Relaxed structures from a DFT study of the etch step *PdCl + *Cl → PdCl2(g) (the Pd is an adatom, and takes Cl from the terrace) on Pd(111) with 1.0 Cl per nm² on its terrace

They can include metastable forms and reference structures, such as a clean host or a free molecule. Learned potentials proposed many of the starting structures, and made any amorphous part.

A slab (2 Cl and 65 Pd atoms, net moment 25.8 μB), relaxed in r2SCAN+rVV10 with the first 32 atoms held:
67
Lattice="11.0037 0 0 -5.5019 9.5295 0 0 0 22.5" pbc="T T F"
Pd 0 1.589 6
Pd 2.751 1.589 6
Pd 5.503 1.589 6
Pd 8.254 1.589 6
Pd -1.375 3.971 6
Pd 1.375 3.971 6
Pd 4.127 3.971 6
Pd 6.878 3.971 6
Pd -2.751 6.354 6
Pd 0 6.354 6
Pd 2.751 6.354 6
Pd 5.503 6.354 6
Pd -4.127 8.736 6
Pd -1.376 8.736 6
Pd 1.375 8.736 6
Pd 4.127 8.736 6
Pd 1.375 0.794 8.246
Pd 4.127 0.794 8.246
Pd 6.878 0.794 8.246
Pd 9.629 0.794 8.246
Pd 0 3.177 8.246
Pd 2.751 3.177 8.246
Pd 5.503 3.177 8.246
Pd 8.254 3.177 8.246
Pd -1.375 5.559 8.246
Pd 1.375 5.559 8.246
Pd 4.127 5.559 8.246
Pd 6.878 5.559 8.246
Pd -2.751 7.942 8.246
Pd 0 7.942 8.246
Pd 2.751 7.942 8.246
Pd 5.503 7.942 8.246
Pd 5.502 0.027 10.502
Pd -1.375 2.386 10.47
Pd 1.372 2.375 10.46
Pd 4.125 2.393 10.494
Pd 6.874 2.385 10.479
Pd -0.011 4.78 10.475
Pd 2.769 4.755 10.496
Pd 5.493 4.761 10.494
Pd 8.23 4.752 10.501
Pd -4.117 7.142 10.467
Pd -1.361 7.14 10.499
Pd 1.357 7.15 10.475
Pd 4.131 7.155 10.46
Pd -5.497 9.527 10.465
Pd -2.741 9.525 10.467
Pd 2.749 9.529 10.47
Pd -0.011 1.556 12.726
Pd 2.728 1.559 12.721
Pd 8.265 1.582 12.715
Pd 1.315 3.887 12.652
Pd -1.37 3.96 12.729
Pd -2.743 6.371 12.73
Pd 2.794 6.448 12.652
Pd 5.516 6.388 12.722
Pd -4.121 8.733 12.722
Pd -1.387 8.72 12.73
Pd 1.387 8.737 12.729
Pd 4.149 8.762 12.726
Pd 5.496 1.531 12.756
Pd 4.037 4.022 12.837
Pd 6.925 4.005 12.755
Pd 0.009 6.349 12.835
Cl 5.476 3.192 14.581
Pd 2.275 5.04 14.72
Cl 0.31 6.178 15.212

A slab (2 Cl and 65 Pd atoms, net moment 26 μB), relaxed in r2SCAN+rVV10 with the first 32 atoms held:
67
Lattice="11.0037 0 0 -5.5019 9.5295 0 0 0 22.5" pbc="T T F"
Pd 0 1.589 6
Pd 2.751 1.589 6
Pd 5.503 1.589 6
Pd 8.254 1.589 6
Pd -1.375 3.971 6
Pd 1.375 3.971 6
Pd 4.127 3.971 6
Pd 6.878 3.971 6
Pd -2.751 6.354 6
Pd 0 6.354 6
Pd 2.751 6.354 6
Pd 5.503 6.354 6
Pd -4.127 8.736 6
Pd -1.376 8.736 6
Pd 1.375 8.736 6
Pd 4.127 8.736 6
Pd 1.375 0.794 8.246
Pd 4.127 0.794 8.246
Pd 6.878 0.794 8.246
Pd 9.629 0.794 8.246
Pd 0 3.177 8.246
Pd 2.751 3.177 8.246
Pd 5.503 3.177 8.246
Pd 8.254 3.177 8.246
Pd -1.375 5.559 8.246
Pd 1.375 5.559 8.246
Pd 4.127 5.559 8.246
Pd 6.878 5.559 8.246
Pd -2.751 7.942 8.246
Pd 0 7.942 8.246
Pd 2.751 7.942 8.246
Pd 5.503 7.942 8.246
Pd 5.508 0.004 10.48
Pd -1.374 2.382 10.471
Pd 1.381 2.375 10.463
Pd 4.142 2.398 10.518
Pd 6.874 2.38 10.486
Pd -0.007 4.775 10.465
Pd 2.761 4.76 10.466
Pd 5.494 4.756 10.503
Pd 8.253 4.76 10.472
Pd -4.121 7.138 10.467
Pd 4.136 7.148 10.466
Pd -1.378 7.159 10.496
Pd 1.371 7.157 10.485
Pd -5.493 9.527 10.461
Pd -2.733 9.524 10.481
Pd 2.747 9.521 10.49
Pd -0.001 1.564 12.722
Pd 2.732 1.571 12.716
Pd 8.285 1.599 12.721
Pd 1.35 3.905 12.66
Pd -1.369 3.963 12.741
Pd 6.901 3.98 12.729
Pd -2.737 6.333 12.731
Pd 2.808 6.396 12.663
Pd 5.538 6.367 12.731
Pd -4.118 8.723 12.715
Pd 4.162 8.747 12.719
Pd 5.518 1.613 12.765
Pd 4.124 3.989 12.834
Pd 0.007 6.315 12.767
Pd -1.382 8.696 12.777
Pd 1.414 8.711 12.79
Cl 5.496 0.037 14.639
Pd 1.636 5.408 14.709
Cl 3.642 4.272 15.174

A slab (2 Cl and 65 Pd atoms, net moment 25.9 μB), relaxed in r2SCAN+rVV10 with the first 32 atoms held:
67
Lattice="11.0037 0 0 -5.5019 9.5295 0 0 0 22.5" pbc="T T F"
Pd 0 1.589 6
Pd 2.751 1.589 6
Pd 5.503 1.589 6
Pd 8.254 1.589 6
Pd -1.375 3.971 6
Pd 1.375 3.971 6
Pd 4.127 3.971 6
Pd 6.878 3.971 6
Pd -2.751 6.354 6
Pd 0 6.354 6
Pd 2.751 6.354 6
Pd 5.503 6.354 6
Pd -4.127 8.736 6
Pd -1.376 8.736 6
Pd 1.375 8.736 6
Pd 4.127 8.736 6
Pd 1.375 0.794 8.246
Pd 4.127 0.794 8.246
Pd 6.878 0.794 8.246
Pd 9.629 0.794 8.246
Pd 0 3.177 8.246
Pd 2.751 3.177 8.246
Pd 5.503 3.177 8.246
Pd 8.254 3.177 8.246
Pd -1.375 5.559 8.246
Pd 1.375 5.559 8.246
Pd 4.127 5.559 8.246
Pd 6.878 5.559 8.246
Pd -2.751 7.942 8.246
Pd 0 7.942 8.246
Pd 2.751 7.942 8.246
Pd 5.503 7.942 8.246
Pd 2.761 0.002 10.475
Pd 5.507 0.005 10.474
Pd -1.359 2.374 10.506
Pd 1.377 2.376 10.474
Pd 4.116 2.39 10.535
Pd 6.88 2.379 10.467
Pd -0.008 4.772 10.471
Pd 2.762 4.758 10.464
Pd 5.492 4.753 10.497
Pd 8.251 4.759 10.47
Pd -1.375 7.147 10.479
Pd 1.366 7.148 10.471
Pd 4.134 7.147 10.465
Pd -4.121 7.157 10.498
Pd -5.494 9.528 10.471
Pd 2.751 9.527 10.475
Pd -0.061 1.599 12.75
Pd 2.817 1.588 12.747
Pd 5.537 1.575 12.732
Pd 8.233 1.586 12.73
Pd 1.352 3.938 12.658
Pd -1.386 3.98 12.745
Pd 6.891 3.962 12.727
Pd -2.723 6.323 12.733
Pd 5.521 6.335 12.727
Pd 2.788 6.402 12.658
Pd -4.11 8.656 12.743
Pd -1.335 8.702 12.723
Pd 1.383 8.726 12.745
Pd 4.123 8.735 12.713
Pd 4.138 3.984 12.843
Pd 0.006 6.348 12.782
Cl 1.372 0.756 14.552
Pd 1.642 5.433 14.722
Cl 3.667 4.324 15.178

A molecule (2 Cl and 1 Pd atoms, net moment 2 μB), relaxed in r2SCAN+rVV10:
3
pbc="F F F"
Pd -0.002 0.004 -0.002
Cl 1.878 1.102 0.009
Cl -1.876 -1.106 -0.006

A slab (2 Cl and 65 Pd atoms, net moment 26.1 μB), relaxed in r2SCAN+rVV10 with the first 32 atoms held:
67
Lattice="11.0037 0 0 -5.5019 9.5295 0 0 0 22.5" pbc="T T F"
Pd 0 1.589 6
Pd 2.751 1.589 6
Pd 5.503 1.589 6
Pd 8.254 1.589 6
Pd -1.375 3.971 6
Pd 1.375 3.971 6
Pd 4.127 3.971 6
Pd 6.878 3.971 6
Pd -2.751 6.354 6
Pd 0 6.354 6
Pd 2.751 6.354 6
Pd 5.503 6.354 6
Pd -4.127 8.736 6
Pd -1.376 8.736 6
Pd 1.375 8.736 6
Pd 4.127 8.736 6
Pd 1.375 0.794 8.246
Pd 4.127 0.794 8.246
Pd 6.878 0.794 8.246
Pd 9.629 0.794 8.246
Pd 0 3.177 8.246
Pd 2.751 3.177 8.246
Pd 5.503 3.177 8.246
Pd 8.254 3.177 8.246
Pd -1.375 5.559 8.246
Pd 1.375 5.559 8.246
Pd 4.127 5.559 8.246
Pd 6.878 5.559 8.246
Pd -2.751 7.942 8.246
Pd 0 7.942 8.246
Pd 2.751 7.942 8.246
Pd 5.503 7.942 8.246
Pd 0.001 0 10.469
Pd 2.755 0.002 10.468
Pd 5.506 0.001 10.47
Pd -1.372 2.383 10.472
Pd 1.376 2.39 10.484
Pd 4.13 2.388 10.484
Pd 6.88 2.381 10.471
Pd -2.749 4.762 10.47
Pd 0.001 4.772 10.485
Pd 2.758 4.761 10.484
Pd 5.499 4.76 10.485
Pd -1.369 7.144 10.478
Pd 1.371 7.143 10.485
Pd 4.12 7.144 10.484
Pd 6.878 7.144 10.468
Pd 2.752 9.527 10.472
Pd 0 1.57 12.728
Pd 2.755 1.562 12.726
Pd 5.518 1.571 12.722
Pd 8.26 1.585 12.724
Pd 1.367 3.924 12.729
Pd -1.376 3.952 12.727
Pd 6.9 3.966 12.722
Pd -2.759 6.355 12.72
Pd 2.788 6.384 12.729
Pd 5.527 6.364 12.726
Pd -4.124 8.734 12.721
Pd -1.381 8.742 12.72
Pd 1.392 8.746 12.727
Pd 4.142 8.745 12.728
Pd 4.156 3.954 12.764
Pd -0.02 6.365 12.759
Pd 1.989 5.206 14.959
Cl 3.973 4.05 15.113
Cl 0.005 6.362 15.117

A slab (2 Cl and 65 Pd atoms, net moment 26.1 μB), relaxed in r2SCAN+rVV10 with the first 32 atoms held:
67
Lattice="11.0037 0 0 -5.5019 9.5295 0 0 0 22.5" pbc="T T F"
Pd 0 1.589 6
Pd 2.751 1.589 6
Pd 5.503 1.589 6
Pd 8.254 1.589 6
Pd -1.375 3.971 6
Pd 1.375 3.971 6
Pd 4.127 3.971 6
Pd 6.878 3.971 6
Pd -2.751 6.354 6
Pd 0 6.354 6
Pd 2.751 6.354 6
Pd 5.503 6.354 6
Pd -4.127 8.736 6
Pd -1.376 8.736 6
Pd 1.375 8.736 6
Pd 4.127 8.736 6
Pd 1.375 0.794 8.246
Pd 4.127 0.794 8.246
Pd 6.878 0.794 8.246
Pd 9.629 0.794 8.246
Pd 0 3.177 8.246
Pd 2.751 3.177 8.246
Pd 5.503 3.177 8.246
Pd 8.254 3.177 8.246
Pd -1.375 5.559 8.246
Pd 1.375 5.559 8.246
Pd 4.127 5.559 8.246
Pd 6.878 5.559 8.246
Pd -2.751 7.942 8.246
Pd 0 7.942 8.246
Pd 2.751 7.942 8.246
Pd 5.503 7.942 8.246
Pd -0.001 0 10.479
Pd 2.745 0.005 10.478
Pd 5.504 0.001 10.462
Pd -1.377 2.383 10.47
Pd 1.376 2.383 10.478
Pd 4.13 2.385 10.476
Pd 6.881 2.38 10.469
Pd -2.746 4.763 10.469
Pd 0.02 4.751 10.511
Pd 2.753 4.758 10.466
Pd 5.5 4.77 10.501
Pd -4.125 7.145 10.475
Pd -1.374 7.145 10.462
Pd 1.374 7.149 10.469
Pd 4.134 7.15 10.467
Pd 2.772 9.52 10.51
Pd -0.011 1.595 12.715
Pd 2.753 1.561 12.729
Pd 5.515 1.569 12.719
Pd 8.245 1.601 12.73
Pd 4.169 3.938 12.723
Pd -1.391 3.97 12.731
Pd 6.901 3.955 12.732
Pd 5.55 6.332 12.726
Pd -2.728 6.35 12.719
Pd -0.034 6.374 12.727
Pd 2.68 6.393 12.666
Pd -4.1 8.749 12.728
Pd -1.375 8.735 12.721
Pd 1.34 8.755 12.728
Pd 1.345 3.989 12.779
Pd 4.094 8.752 12.779
Cl 2.627 3.717 14.874
Pd 3.837 5.7 14.877
Cl 4.991 7.72 14.857
